Simulation summary

Task: estimate the HSE06 result for BaY2O4 (barium yttrium oxide) in P2/m.
Answer: calculated lowest direct bandgap 4.08 eV

Task: estimate the HSE06 result for BiOS in I4/mmm.
Answer: calculated lowest direct bandgap 1.77 eV